Computed values

| Formula | System | Method | Transition-state interatomic distance of the Ga–N bond made in the reaction [Å] | Transition-state interatomic distance of the Ga–H bond made in the reaction [Å] | Transition-state interatomic distance of the N–H bond broken in the reaction [Å] | Lower limit of the transition-state imaginary frequency [cm^-1] |
|---|---|---|---|---|---|---|
| AlN(000-1):H | reaction GaH(g) + H* → GaH2* (insertion in a surface bond) at a surface N atom, H on three top atoms in four, 1.00 nm² cell | r²SCAN+rVV10 | 3.07 | 1.72 | 1.61 | 985 |